DFT results

## near-interface O vacancy with incorporated H in the SiO2/Si(001) stack, depth in a-SiO2 = 5.3 Å, relative to interface 1
r2SCAN results
remark: one site in one model; not checked against measurements
ΔE_rxn for passivation (ref. molecular H2, EF at Si midgap, neg. = exothermic): 1.00 eV

## O dangling bond (backed by one Ge) with added H near the interface of GeO2 on Ge(110), depth in a-GeO2 = 1.6 Å, relative to interface 1
r2SCAN results
remark: one site in one model; the defect moves or rebonds away from this site; its rebonding leaves an atom further out short of a bond; a lower structure may be missing; not checked against measurements
ΔE_rxn for passivation (ref. molecular H2, EF at Ge midgap, neg. = exothermic): -1.34 eV

## C vacancy with added 3 H near the interface of nitrided SiO2 on the polar faces of 4H-SiC, depth 3.8 Å into 4H-SiC measured from interface 1, the (0001) Si face of 4H-SiC facing nitrided SiO2
r2SCAN results
remark: one site in one model; not checked against measurements
passivation energy (negative if exothermic) relative to molecular H2, for EF at the 4H-SiC mid-gap: -0.60 eV

## single oxygen vacancy with 2 extra H near the amorphous SiO2/amorphous InGaZnO4 heterointerface (model 2), depth in a-InGaZnO4 = 3.2 Å, relative to interface 1
r2SCAN results
remark: one site in one model; the defect moves or rebonds away from this site; a lower state of another sort isn't counted; an unsure charge correction; a lower structure may be missing; the passivant doesn't stay bonded at the defect; not checked against measurements
energy change on passivation, atoms exchanged with H2 molecules, Fermi level at midgap of amorphous InGaZnO4 (negative if exothermic): -2.57 eV

## C_O with added H near the a-HfO2/a-In3GaZn2O8 interface, depth in a-In3GaZn2O8 = 0.5 Å, relative to interface 1
HISS results
remark: one site in one model; the defect moves or rebonds away from this site; the passivant doesn't stay bonded at the defect; not checked against measurements
energy change on passivation, atoms exchanged with H2 molecules, Fermi level at midgap of amorphous In3GaZn2O8 (negative if exothermic): -1.43 eV